DFT results

Sc$_3$AlSi$_2$ (No. 71) | DFT-HSE06 | calculated E$_{gap}$ 0.00 eV
Ga2Al (P4/mmm) | DFT-r2SCAN | mean Fermi velocity ⟨v$_F$⟩ 11.07 10⁵ m/s | direction-averaged ω$_p$ 10.75 eV | unscreened plasma energy in the basal plane 10.77 eV | c-axis Drude plasma frequency 10.71 eV | ⟨ρλ⟩ (orientational average) 6.245 10⁻¹⁶ Ω m² | in-plane ρλ product 6.189 10⁻¹⁶ Ω m²
MgNi$_2$Ga (No. 194) | DFT-HSE06 | D(E) averaged from about 0.2 eV below to about 0.2 eV above E$_F$ 0.357 states/eV per atom
Pb$_3$Sn$_2$Se$_4$Te (No. 160), +2.25% [0001]/[1-100] shear strain | DFT-PBEsol | lowest ω$_{opt}$(Γ) (< 0 if imaginary) 24.59 cm-1